{"formula": "Na at an Nb site in a-NbN", "case": "averaged over the different sites", "xc": "r²SCAN", "remark": "not checked against measurements; a learned potential made the glass; sites were chosen for an easy hop of the host's atom", "energy gained on bringing a Nb vacancy from far away to a neighbouring site [eV]": 0.17, "Em into a neighbouring V_Nb [eV]": 0.34, "excess activation energy of vacancy-mediated hopping over Nb's own (hop barrier difference less vacancy binding) [eV]": -1.57}
{"formula": "Mg at an Nb site in a-Ni₆₀Nb₄₀", "case": "averaged over the different sites", "xc": "PBEsol on r2SCAN geometries", "remark": "not checked against measurements; a learned potential made the glass; only 2 sites gave a value; sites were chosen for an easy hop of the host's atom", "energy gained on bringing a Nb vacancy from far away to a neighbouring site [eV]": 0.01, "Em into a neighbouring V_Nb [eV]": 0.36}